Compound & Symmetry & System & Functional & Remark & net spin moment [μB/atom] \\
\hline
YMnCuAs$_{2}$ & I$\bar{4}$m2 & - & hybrid DFT (HSE06) & not the ground state & 0.8 \\
Pu2SOF2 & I222 & - & DFT-PBEsol & - & 1.7 \\
TiCrIr6 & P4/mmm & - & DFT (r2SCAN) & - & 0.1 \\
NpSn$_{3}$ & P4/mmm & - & HISS & - & 0.0 \\
KRuO3 & P21/m & - & AM05 & - & 0.2 \\
Fe5CoNi2 & I4/mmm & - & DFT-PBEsol & - & 1.9 \\
SrCoCu4 & P-6m2 & - & GAM & - & 0.2 \\
YCo$_{2}$P$_{2}$ & P4/nmm & - & hybrid DFT (HSE06) & - & 0.2 \\
Cs$_{2}$FeBrF$_{6}$ & I4/mmm & ↑↓↑↓ spin stacking of (001) planes & DFT (r2SCAN) & - & 0.0 \\
Co3CuSn4 & P3m1 & - & r2SCAN+rVV10 & - & 0.6 \\
VFe$_{2}$C & Pna2$_{1}$ & under uniaxial strain of -2.25% in the [100] direction & DFT-PBEsol & - & 0.3 \\
Ti$_{4}$CrN$_{4}$ & I4/m & under biaxial strain of +1.2% in the (001) plane & DFT-PBEsol & - & 0.0 \\
Mg$_{2}$Ru$_{3}$O$_{8}$ & C2/m & - & HSEsol & - & 0.3 \\
LaFeNb2O7Cl & P4/mmm & - & DFT-PBEsol & - & 0.4 \\
Ru$_{6}$Zn$_{5}$Sn & Cmmm & same cell size and shape as Ru$_{6}$Al$_{5}$Sn & DFT (r2SCAN) & - & 0.4 \\
HoSeH & P$\bar{6}$m2 & - & PBEsol+SOC & not the ground state & 1.3 \\
Fe$_{5}$Ga$_{2}$Sn & I4/mmm & - & TASK & - & 1.6 \\
Co3Cu7 & C2/m & - & DFT-PBEsol & - & 0.4 \\
Ti2TaFe & I4/mmm & - & MN15-L & doubtful & 0.1 \\
Ti$_{3}$Cr$_{2}$C$_{2}$N$_{3}$ & I4mm & - & hybrid DFT (HSE06) & - & 0.5 \\
AgMnZnAsTe$_{4}$ & I$\bar{4}$ & - & BEEF-vdW & - & 0.6 \\
Ca$_{2}$Co$_{2}$Cu & Immm & uud state & HSE12s & doubtful: the run may have ended in a false, metastable or unconverged electronic or spin state & 0.3 \\
MnRh & Pm$\bar{3}$m & - & PBEsol+SOC & - & 2.0 \\
MnPtCu$_{2}$ & I4/mmm & parallel spin alignment & DFT-PBEsol & - & 1.0 \\
BaNi$_{4}$InO$_{7}$ & F$\bar{4}$3m & two-up, two-down spin sequence & optPBE-vdW & - & 0.0 \\
Ti$_{4}$S$_{3}$SeTe$_{4}$ & P3m1 & same cell size and shape as Mo$_{4}$S$_{3}$SeTe$_{4}$ & rev-vdW-DF2 & - & 0.0 \\
C4H24Cl2N8NiO8Se4 & P-1 & on the lattice of C4H24Cl2N8NiO8S4 & MGGAC & - & 0.0 \\
NiMoCl$_{6}$ & R$\bar{3}$ & - & vdW-DF2 & - & 0.0 \\
Ca$_{2}$HfFeO$_{6}$ & Fm$\bar{3}$m & - & DFT (LDA) & - & 0.2 \\
MgCoSn$_{2}$O$_{6}$ & R3 & - & DFT (r2SCAN) & - & 0.3 \\
Cu$_{2}$Zn$_{2}$F$_{7}$ & C2/m & - & DFT-PBEsol & - & 0.1 \\
Rh2 Si2 U1 & #139 & - & HSEsol & - & 0.0 \\